PBEsol run on CoFe3N4 (P-43m, cubic) finished: volume = 9.2 Å³ per atom
PBEsol run on Ga3B3As4Sb2 (P3m1, trigonal), -2.4% biaxial strain in the (0001) plane finished: volume = 19.0 Å³ per atom
PBEsol run on Cu5Ge (R32, rhombohedral), -0.75% uniaxial strain along [11-20] finished: volume = 11.8 Å³ per atom
PET-OMat-S (machine-learned potential) run on CuNi9Fe2 (P4/mmm, tetragonal) finished: volume = 11.0 Å³ per atom
r2SCAN run on Al3SbAs2 (P-3m1, trigonal), P-3m1 order with 33% unlike pairs finished: volume = 19.9 Å³ per atom
r2SCAN run on Ni3Ir8 (C2/m, monoclinic) finished: volume = 13.4 Å³ per atom
HSE06 run on SrPtH4 (Immm) finished: volume = 12.4 Å³ per atom
rev-vdW-DF2 run on Pt3SeS3Te2 (P3m1, trigonal), P3m1 order with 67% unlike pairs finished: volume = 20.3 Å³ per atom
GFN1-xTB (tight binding) run on Al2PAs (R-3m, rhombohedral) finished: volume = 23.0 Å³ per atom
HSE06 run on Al3GaP2Sb2 (Cm, monoclinic), +3% biaxial strain in the (001) plane finished: volume = 25.5 Å³ per atom
HSE06 run on MnAu2GeSe4 (I-42m, tetragonal) finished: volume = 25.4 Å³ per atom
r2SCAN run on AgFr2Cl6 (Fm-3m, cubic) finished: volume = 31.4 Å³ per atom